Simulation summary

A neutral Zn vacancy defect (site 2 of 2) in Zn$_2$SnGeN$_4$ [Pc, no. 7] (supercell size: 32 atoms) was studied in PBE, where its mean radial displacement of the defect's first coordination shell (positive outward) equals 0.157 angstrom and its largest host-atom relaxation distance equals 0.195 angstrom. Al substituting for Pt (site 2 of 3) in Pt3TeSe5 [P3m1] (1 in 12) was studied in r2SCAN+D3(BJ), where its density of states N(E) averaged over approximately E$_F$ ± 0.4 eV equals 0.181 states/eV per atom. BiF$_5$ [I4/m, no. 87] was studied in HSE06, where its calculated electronic band gap equals 3.94 eV. Within r2SCAN, a neutral native As interstitial in ordered In$_{0.4}$Ga$_{0.6}$As [P1, no. 1] (supercell size: 30 atoms) (remark: doubtful) is found to have a net spin magnetization integrated over the cell of 1 μ_B and a max. atomic spin moment m$_s$ of 0.295 μ_B. Within PBE, 2H-SiC [P63mc] (under -0.75% of biaxial strain in the (0001) plane) is found to have a calculated widest DOS gap near the Fermi level E$_F$ of 2.231 eV and a calculated electronic gap between occupied and empty levels of 2.231 eV. As measured, unstrained SiC (2H, P63mc) has a band gap of 3.3 eV (298 K, indirect, approximate). Within PBEsol, a (001)-oriented surface of D0a TaNi$_3$ (9.0 Å slab) is found to have a work function of 4.46 eV. In on the Si site (site 2 of 2) in HfZrSi$_2$O$_8$ [I$\bar{4}$m2, no. 119] (1 out of 8) was studied in PBE, where its lattice constant a equals 6.674 angstrom, its unit cell dimension c equals 6.158 angstrom, its average of the 4 shortest interatomic distances from the doping site equals 1.991 angstrom and its per-atom volume change ΔV/V$_0$ equals 3.106 %. Sb substituting for Sn in CsRbSnI6 [F-43m] (1 in 4) was studied in PBE0, where its calculated widest DOS gap near the Fermi level E$_F$ equals 1.423 eV, its calculated electronic gap between occupied and empty levels equals 0.679 eV, its net spin magnetization integrated over the cell equals 1 μ_B and its max. atomic spin moment m$_s$ equals 0.041 μ_B. Within r2SCAN, Ba2MoWO8 [I-4] (remark: doubtful) is found to have a conduction-band effective mass of 2.28 mₑ. Within PBE, a (001)-oriented surface of monoclinic GaAlO$_3$ [C2/m, no. 12] (5.6 Å slab) is found to have a conduction band minimum below the vacuum level of 4.68 eV. CdIn$_2$S$_4$ [I4$_1$/amd, no. 141] was studied in PBE, where its lattice constant a equals 7.793 angstrom and its unit cell dimension c equals 11.01 angstrom. Within PBE, a (010)-oriented surface of TiO$_2$ [Pnma, no. 62] (3.8 Å slab) is found to have a mean NN distance of 1.823 angstrom, a distance between the top and bottom atomic planes of the slab of 2.352 angstrom and a separation of the closest pair of atoms of 1.818 angstrom. Within PBE, Cu$_4$ZnHgSi$_2$Se$_8$ [C2, no. 5] is found to have an E$_{form}$ of -0.33 eV/atom. Within PBE, MoGeSi [I4mm, no. 107] is found to have a lowest zone-centre optic mode frequency (negative when imaginary) of 192.5 cm⁻¹. A (11$\bar{2}$0)-oriented surface of ordered Cd$_{0.5}$Zn$_{0.5}$O [R3m, no. 160] (6.6 Å slab) was studied in MACE-MPA-0+D3(BJ) (machine-learned potential), where its surface energy γ equals 0.91 J/m². Within HSE06, neutral La on the Cu site in delafossite LaCuO$_2$ [R$\bar{3}$m, no. 166] (supercell size: 32 atoms) (remark: doubtful) is found to have a net spin magnetization integrated over the cell of 0.500 μ_B and a max. atomic spin moment m$_s$ of 0.035 μ_B. Within PBEsol, AlBSbP [I2$_1$2$_1$2$_1$, no. 24] is found to have a mean bond length at the P site for 4-fold coordination of 2.179 angstrom. Within PBEsol, Se substituting for Sb in Ba2AgSb [Fm-3m] (1 in 8) (remark: doubtful) is found to have an energy of substitution of -0.85 eV. The (110) surface of Pt [Fm-3m] (8.4 Å film) was studied in PBEsol (remark: doubtful: it includes the strain energy of another functional's geometry), where its surface energy γ equals 2.35 J/m². In experiments on Pt (Fm-3m), the mean surface energy is 2.28 J/m² (solid at melting point). Within PBEsol, a (10$\bar{1}$0)-oriented surface of delafossite CuRhO$_2$ (5.4 Å slab) (remark: doubtful: it includes the strain energy of another functional's geometry) is found to have a surface energy γ of 1.60 J/m². Within PBE, SnGeBi$_2$Sb$_2$Te$_8$ [P2, no. 3] (remark: doubtful: the cell and its end members may not have kept one structure) is found to have an E$_{mix}$ (ref. GeBiSbTe$_4$ and SnBiSbTe$_4$, both P2) of 2.609 meV per atom. As substituting for C in CSi3 [P-4m2] (25% As) was studied in PBEsol, where its lattice constant a equals 3.571 angstrom, its unit cell dimension c equals 5.016 angstrom, its average of the 4 shortest interatomic distances from the doping site equals 2.354 angstrom and its per-atom volume change ΔV/V$_0$ equals 9.376 %. Within PBE, PbSiAsSb [R3m, no. 160] is found to have a calculated electronic band gap of 0.22 eV. Pb on the Al site (site 5 of 8) in Al$_8$N$_5$P$_3$ [P3m1, no. 156] (Pb doping level: 12.5%) was studied in r2SCAN+rVV10 (remark: doubtful), where its density of states N(E) averaged over approximately E$_F$ ± 0.4 eV equals 0.175 states/eV per atom. A (10$\bar{1}$0)-oriented surface of MoAl$_5$ [P6$_3$22, no. 182] (8.5 Å slab) was studied in r2SCAN (remark: doubtful: it includes the strain energy of another functional's geometry), where its surface energy γ equals 2.08 J/m². Zn on the Al site (site 3 of 3) in ZrAl$_3$ [C2/m, no. 12] (1 out of 24) was studied in r2SCAN (remark: doubtful: it includes the strain energy of another functional's geometry), where its energy of substitution equals 0.22 eV. Cu$_2$ZnSnSeS$_3$ [P1, no. 1] was studied in PBEsol, where its E$_{form}$ equals -0.46 eV/atom. Li$_3$LaCSe [P3m1, no. 156] was studied in AM05, where its conduction-band effective mass equals 0.72 mₑ. Within r2SCAN+SOC, a (11$\bar{2}$0)-oriented surface of NbWCN [P3m1, no. 156] (8.7 Å slab) is found to have a calculated electronic band gap of 0.00 eV. ordered Ge$_{0.5}$Si$_{0.5}$O$_2$ [C2, no. 5] was studied in HSE06@PBE, where its calculated electronic band gap equals 6.02 eV. Within PBEsol, a neutral O vacancy defect (next to 1 Ge and 2 Hf) in HfGeO$_4$ [Cmmm, no. 65] (supercell size: 24 atoms) is found to have a mean radial displacement of the defect's first coordination shell (positive outward) of -0.126 angstrom and a largest host-atom relaxation distance of 0.527 angstrom. Within PBEsol, Si on the C site (next to 2 Ta and 4 W) in TaWCN [Pmm2, no. 25] (Si doping level: 25%) is found to have a lattice constant a of 2.902 angstrom, a lattice constant b of 2.959 angstrom, a unit cell dimension c of 10.38 angstrom, an average of the 6 shortest interatomic distances from the doping site of 2.346 angstrom and a per-atom volume change ΔV/V$_0$ of 6.144 %.